Simulation summary

1. Si3Ge2Sn (11-20) (space group P3m1), 4.1 Å film, hydrogen-capped: DFT (LDA) computed Eg 2.1 eV
2. MnBi2S2Te2 (space group R3m): rev-vdW-DF2 formation energy per atom -0.3 eV atom⁻¹
3. BN, sheet: DFT (PBEsol) EA 1.3 eV
4. GeC (space group R-3m): HSEsol computed direct band gap 2.402 eV